With r2SCAN with HSE06 band edges, we obtain for N_O in In6MoO12 (space group R-3) (18f (0.02, 0.18, 0.88), growth conditions giving the lowest defect formation energy) (remark: further charges may be stable) a formation energy (charge +3, Fermi level at VBM) of -3.09 eV, a formation energy (charge +2, Fermi level at VBM) of -1.04 eV, a formation energy (charge +1, Fermi level at VBM) of 1.25 eV, a formation energy (charge 0, Fermi level at VBM) of 3.58 eV and a formation energy (charge -1, Fermi level at VBM) of 4.97 eV.

Calculations on Cl_O in ordered Mg0.25Zn0.75O (space group Cm) (Wyckoff site 2a, (x, y, z) = (0.31, 0, 0.3), atomic chemical potentials minimizing the defect formation energy) with r2SCAN with HSE06 band edges yield a formation energy (charge +1, Fermi level at VBM) of -1.82 eV and a formation energy (charge 0, Fermi level at VBM) of 1.20 eV.